- cyclopentadienyl adlayer on Si-terminated CoSi₂(111), 1.49 nm² cell: optB88-vdW//rev-vdW-DF2 (remark: not checked against measurements) adlayer formation energy per adsorbate at 5.4/nm², with gaseous CH₄ and H₂ as reference states 6.02 eV
- (0001) face of ruthenium bearing a layer of surface-bound Me-amd, 1.59 nm² cell, Me-amd: N,N'-dimethylacetamidinate: rev-vdW-DF2 (remark: not checked against measurements) ΔE_f per adsorbate at θ = 0.6 nm⁻² (ref. CH₄(g), NH₃(g), H₂(g)) 2.49 eV, ΔE_f per adsorbate at θ = 1.3 nm⁻² (ref. CH₄(g), NH₃(g), H₂(g)) 2.59 eV, ΔE_f per adsorbate at θ = 1.9 nm⁻² (ref. CH₄(g), NH₃(g), H₂(g)) 2.69 eV, ΔE_f per adsorbate at θ = 2.5 nm⁻² (ref. CH₄(g), NH₃(g), H₂(g)) 2.75 eV, ΔE_f per adsorbate at θ = 3.1 nm⁻² (ref. CH₄(g), NH₃(g), H₂(g)) 2.83 eV, ΔE_f per adsorbate at θ = 3.8 nm⁻² (ref. CH₄(g), NH₃(g), H₂(g)) 2.99 eV
- B-covered Rh(211) surface (atomic B adlayer), 1.07 nm² cell: r²SCAN+rVV10//rev-vdW-DF2 (remark: the surface itself rearranges; the slab's lower magnetic state isn't used) adlayer formation energy per adsorbate at 23.4/nm², with gaseous BH₃ and H₂ as reference states -1.56 eV
- adsorbed NH₂ layer on Si-terminated h-MoSi₂(10-11), 1.07 nm² cell: RPBE//rev-vdW-DF2 (remark: not checked against measurements; the surface itself rearranges; may be far too high, as forms that rebuild the surface were set aside) adlayer formation energy per adsorbate at 16.9/nm², with gaseous NH₃ and H₂ as reference states 0.47 eV
- SiCl adlayer on Si-terminated C54-TiSi₂(111), 1.36 nm² cell: RPBE//rev-vdW-DF2 (remark: not checked against measurements) ΔE_f per adsorbate at θ = 0.7 nm⁻² (ref. SiH₄(g), HCl(g), H₂(g)) -0.46 eV, ΔE_f per adsorbate at θ = 7.3 nm⁻² (ref. SiH₄(g), HCl(g), H₂(g)) -0.61 eV
- adlayer of CH on Si-terminated IrSi(011) (axes b < a < c), 1.57 nm² cell: RPBE//rev-vdW-DF2 (remark: not checked against measurements) adlayer formation energy per adsorbate at 0.6/nm², with gaseous CH₄ and H₂ as reference states 2.24 eV
- SiH adlayer on the Ir(211) surface, 1.09 nm² cell: r²SCAN+rVV10//rev-vdW-DF2 adlayer formation energy per adsorbate at 0.9/nm², with gaseous SiH₄ and H₂ as reference states -3.22 eV, adlayer formation energy per adsorbate at 3.7/nm², with gaseous SiH₄ and H₂ as reference states -3.02 eV, adlayer formation energy per adsorbate at 5.5/nm², with gaseous SiH₄ and H₂ as reference states -2.71 eV, adlayer formation energy per adsorbate at 7.3/nm², with gaseous SiH₄ and H₂ as reference states -2.50 eV, adlayer formation energy per adsorbate at 9.1/nm², with gaseous SiH₄ and H₂ as reference states -2.31 eV, adlayer formation energy per adsorbate at 11.0/nm², with gaseous SiH₄ and H₂ as reference states -2.13 eV
- cyclopentadienyl adlayer on Si-terminated NbSi₂(10-12), 1.53 nm² cell: optB88-vdW//rev-vdW-DF2 (remark: not checked against measurements) adlayer formation energy per adsorbate at 4.6/nm², with gaseous CH₄ and H₂ as reference states 5.57 eV
- CH₃CH(CH₂)CH₃-covered Al-terminated θ-CuAl₂(001), 1.46 nm² cell: rev-vdW-DF2 (remark: not checked against measurements; lies above a mixture of thinner and denser layers in rev-vdW-DF2) adlayer formation energy per adsorbate at 2.1/nm², with gaseous CH₄ and H₂ as reference states 1.94 eV
- an adlayer of CH on Mo(321), 1.11 nm² cell: RPBE//rev-vdW-DF2 (remark: the surface itself rearranges) adlayer formation energy per adsorbate at 9.0/nm², with gaseous CH₄ and H₂ as reference states 0.90 eV, adlayer formation energy per adsorbate at 10.8/nm², with gaseous CH₄ and H₂ as reference states 0.93 eV, adlayer formation energy per adsorbate at 12.6/nm², with gaseous CH₄ and H₂ as reference states 1.21 eV
- Br-covered W(110) surface (atomic Br adlayer), 1.14 nm² cell: rev-vdW-DF2 E_form per adsorbate (mean, 8.8 nm⁻², Br₂(g) reference) -2.25 eV, E_form per adsorbate (mean, 10.5 nm⁻², Br₂(g) reference) -1.98 eV
- adsorbed CN layer on Mo–N-terminated β-phase Mo₂N(001), 1.08 nm² cell: optB88-vdW//rev-vdW-DF2 (remark: not checked against measurements) ΔE_f per adsorbate at θ = 0.9 nm⁻² (ref. CH₄(g), NH₃(g), H₂(g)) 1.07 eV, ΔE_f per adsorbate at θ = 1.9 nm⁻² (ref. CH₄(g), NH₃(g), H₂(g)) 1.12 eV, ΔE_f per adsorbate at θ = 3.7 nm⁻² (ref. CH₄(g), NH₃(g), H₂(g)) 1.19 eV, ΔE_f per adsorbate at θ = 5.6 nm⁻² (ref. CH₄(g), NH₃(g), H₂(g)) 1.39 eV, ΔE_f per adsorbate at θ = 7.4 nm⁻² (ref. CH₄(g), NH₃(g), H₂(g)) 1.74 eV, ΔE_f per adsorbate at θ = 8.3 nm⁻² (ref. CH₄(g), NH₃(g), H₂(g)) 1.91 eV
- CN adlayer on the Ni(111) surface, 0.85 nm² cell: optB88-vdW//rev-vdW-DF2 (remark: not checked against measurements) ΔE_f per adsorbate at θ = 1.2 nm⁻² (ref. CH₄(g), NH₃(g), H₂(g)) 2.10 eV, ΔE_f per adsorbate at θ = 2.4 nm⁻² (ref. CH₄(g), NH₃(g), H₂(g)) 2.12 eV, ΔE_f per adsorbate at θ = 3.5 nm⁻² (ref. CH₄(g), NH₃(g), H₂(g)) 2.14 eV, ΔE_f per adsorbate at θ = 4.7 nm⁻² (ref. CH₄(g), NH₃(g), H₂(g)) 2.18 eV, ΔE_f per adsorbate at θ = 11.8 nm⁻² (ref. CH₄(g), NH₃(g), H₂(g)) 2.96 eV
- adlayer of NH on Si-terminated PtSi(011) (axes b < a < c), 1.58 nm² cell: r²SCAN+rVV10//rev-vdW-DF2 (remark: not checked against measurements; the surface itself rearranges; at best metastable in rev-vdW-DF2; lies above a mixture of thinner and denser layers in rev-vdW-DF2) adlayer formation energy per adsorbate at 11.4/nm², with gaseous NH₃ and H₂ as reference states 0.50 eV, adlayer formation energy per adsorbate at 12.0/nm², with gaseous NH₃ and H₂ as reference states 0.49 eV
- an adlayer of CN on Al/Rh-terminated RhAl(110), 1.01 nm² cell: rev-vdW-DF2 (remark: not checked against measurements; the surface itself rearranges; lies above a mixture of thinner and denser layers in rev-vdW-DF2; may be far too high, as forms that rebuild the surface were set aside) ΔE_f per adsorbate at θ = 9.9 nm⁻² (ref. CH₄(g), NH₃(g), H₂(g)) 2.98 eV
- Al(CH₃) adlayer on the Al-terminated Al₃Ta (110) facet, 1.4 nm² cell: RPBE//rev-vdW-DF2 (remark: not checked against measurements; lies above a mixture of thinner and denser layers in rev-vdW-DF2) ΔE_f per adsorbate at 2.9 nm^-2 vs. Al(s), CH₄(g), H₂(g), mean 0.58 eV, ΔE_f per adsorbate at 4.3 nm^-2 vs. Al(s), CH₄(g), H₂(g), mean 0.51 eV
- an adlayer of atomic F on Si-terminated ZrSi2(021) (axes c < a < b), 0.92 nm² cell: rev-vdW-DF2 (remark: not checked against measurements; lies above a mixture of thinner and denser layers in rev-vdW-DF2) E_form per adsorbate (mean, 4.4 nm⁻², F₂(g) reference) -4.08 eV
- an adlayer of OH on Co/Si-terminated CoSi(100), 1.17 nm² cell: optB88-vdW//rev-vdW-DF2 (remark: not checked against measurements; the surface itself rearranges; at best metastable in rev-vdW-DF2) adlayer formation energy per adsorbate at 11.9/nm², with gaseous H₂O and H₂ as reference states -0.66 eV, adlayer formation energy per adsorbate at 15.4/nm², with gaseous H₂O and H₂ as reference states -0.38 eV
- CH-covered Si-terminated tetragonal WSi₂(112), 1.24 nm² cell: optB88-vdW//rev-vdW-DF2 (remark: not checked against measurements) adlayer formation energy per adsorbate at 0.8/nm², with gaseous CH₄ and H₂ as reference states 0.75 eV, adlayer formation energy per adsorbate at 3.2/nm², with gaseous CH₄ and H₂ as reference states 0.83 eV, adlayer formation energy per adsorbate at 9.6/nm², with gaseous CH₄ and H₂ as reference states 1.29 eV
- an adlayer of OH on Si-terminated HfSi(210) (axes b < c < a), 1.07 nm² cell: r²SCAN+rVV10//rev-vdW-DF2 (remark: not checked against measurements) adlayer formation energy per adsorbate at 0.9/nm², with gaseous H₂O and H₂ as reference states -1.31 eV, adlayer formation energy per adsorbate at 3.7/nm², with gaseous H₂O and H₂ as reference states -1.28 eV, adlayer formation energy per adsorbate at 7.5/nm², with gaseous H₂O and H₂ as reference states -1.16 eV, adlayer formation energy per adsorbate at 9.4/nm², with gaseous H₂O and H₂ as reference states -1.08 eV
- C₂H₅ adlayer on the Al-terminated Al₃Ti (110) facet, 1.4 nm² cell: rev-vdW-DF2 (remark: not checked against measurements; the surface itself rearranges; may be far too high, as forms that rebuild the surface were set aside) adlayer formation energy per adsorbate at 8.6/nm², with gaseous CH₄ and H₂ as reference states 1.59 eV
- adlayer of iPr-amd on Al/Co-terminated CoAl(110), 1.6 nm² cell, iPr-amd: N,N'-diisopropylacetamidinate: optB88-vdW//rev-vdW-DF2 (remark: not checked against measurements; a forced packing, past saturation) ΔE_f per adsorbate at θ = 2.5 nm⁻² (ref. CH₄(g), NH₃(g), H₂(g)) 6.23 eV
- Ta adlayer on the Si-terminated TaSi₂(10-12) surface, 1.53 nm² cell: optB88-vdW//rev-vdW-DF2 (remark: not checked against measurements; the surface itself rearranges; may be far too high, as forms that rebuild the surface were set aside) integral formation energy per adsorbate at 17.0 nm⁻², Ta(s) reference 0.36 eV, integral formation energy per adsorbate at 17.7 nm⁻², Ta(s) reference 0.37 eV
- adsorbed NH₂ on the Ni/Si-terminated (111) surface of NiSi, 1.16 nm² cell: rev-vdW-DF2 (remark: not checked against measurements; the surface itself rearranges) adlayer formation energy per adsorbate at 12.1/nm², with gaseous NH₃ and H₂ as reference states -0.39 eV
- Cl adlayer on the Si-terminated Mo₃Si(110) surface, 1.35 nm² cell: optB88-vdW//rev-vdW-DF2 (remark: not checked against measurements; the surface itself rearranges) E_form per adsorbate (mean, 10.3 nm⁻², Cl₂(g) reference) -1.69 eV, E_form per adsorbate (mean, 11.8 nm⁻², Cl₂(g) reference) -1.53 eV
- EtCp/NiAl(110) (Al/Ni-terminated), 1.64 nm² cell: r²SCAN+rVV10//rev-vdW-DF2 (remark: not checked against measurements) adlayer formation energy per adsorbate at 0.6/nm², with gaseous CH₄ and H₂ as reference states 7.14 eV, adlayer formation energy per adsorbate at 1.2/nm², with gaseous CH₄ and H₂ as reference states 7.20 eV, adlayer formation energy per adsorbate at 1.8/nm², with gaseous CH₄ and H₂ as reference states 7.31 eV, adlayer formation energy per adsorbate at 2.4/nm², with gaseous CH₄ and H₂ as reference states 7.36 eV, adlayer formation energy per adsorbate at 4.3/nm², with gaseous CH₄ and H₂ as reference states 7.63 eV
- an adlayer of atomic H on Ni-terminated δ-Ni2Si(100) (axes b < a < c), 1.05 nm² cell: r²SCAN+rVV10//rev-vdW-DF2 (remark: not checked against measurements) E_form per adsorbate (mean, 1.0 nm⁻², H₂(g) reference) -0.34 eV, E_form per adsorbate (mean, 3.8 nm⁻², H₂(g) reference) -0.39 eV, E_form per adsorbate (mean, 7.6 nm⁻², H₂(g) reference) -0.33 eV, E_form per adsorbate (mean, 11.5 nm⁻², H₂(g) reference) -0.30 eV, E_form per adsorbate (mean, 13.4 nm⁻², H₂(g) reference) -0.26 eV
- adsorbed layer of SiF on Si-terminated MnP-type RhSi(011), indexed with b < a < c, 1.58 nm² cell: RPBE//rev-vdW-DF2 (remark: not checked against measurements) ΔE_f per adsorbate at θ = 0.6 nm⁻² (ref. HF(g), SiH₄(g), H₂(g)) -1.48 eV, ΔE_f per adsorbate at θ = 2.5 nm⁻² (ref. HF(g), SiH₄(g), H₂(g)) -1.63 eV, ΔE_f per adsorbate at θ = 5.1 nm⁻² (ref. HF(g), SiH₄(g), H₂(g)) -1.53 eV, ΔE_f per adsorbate at θ = 7.6 nm⁻² (ref. HF(g), SiH₄(g), H₂(g)) -1.34 eV, ΔE_f per adsorbate at θ = 10.1 nm⁻² (ref. HF(g), SiH₄(g), H₂(g)) -1.06 eV
- adsorbed CH₃O on the Hf/N-terminated (100) surface of HfN, 1.03 nm² cell: rev-vdW-DF2 (remark: not checked against measurements; the surface itself rearranges; lies above a mixture of thinner and denser layers in rev-vdW-DF2; the program warned about an electronic state) ΔE_f per adsorbate at θ = 10.7 nm⁻² (ref. CH₄(g), H₂O(g), H₂(g)) -0.40 eV
- SiCl adlayer on the Si-terminated Mo₅Si₃ (110) facet, 1.01 nm² cell: rev-vdW-DF2 (remark: not checked against measurements) ΔE_f per adsorbate at θ = 1.0 nm⁻² (ref. SiH₄(g), HCl(g), H₂(g)) -1.48 eV, ΔE_f per adsorbate at θ = 2.0 nm⁻² (ref. SiH₄(g), HCl(g), H₂(g)) -1.47 eV, ΔE_f per adsorbate at θ = 3.0 nm⁻² (ref. SiH₄(g), HCl(g), H₂(g)) -1.47 eV, ΔE_f per adsorbate at θ = 4.0 nm⁻² (ref. SiH₄(g), HCl(g), H₂(g)) -1.43 eV, ΔE_f per adsorbate at θ = 6.0 nm⁻² (ref. SiH₄(g), HCl(g), H₂(g)) -1.45 eV, ΔE_f per adsorbate at θ = 7.0 nm⁻² (ref. SiH₄(g), HCl(g), H₂(g)) -1.35 eV